Simulation summary

the gas-phase ligand exchange CrO2Cl2 + SiH3N(CH3)2 → CrO2(N(CH3)2)Cl + SiH3Cl was studied in ωB97X-D3(BJ), where its r_Cr–N (new bond in product 1) equals 1.75 Å, its Mayer bond order between the newly bonded Cr and N atoms in the first product equals 1.11, its q_Hirshfeld(Cr) in product 1 equals 0.68 e, its d(Si–Cl) of the new bond in the second product equals 2.05 Å, its BO_Mayer(Si–Cl) of the new bond in product 2 equals 1.13 and its q(Si) (Hirshfeld, second product) equals 0.34 e.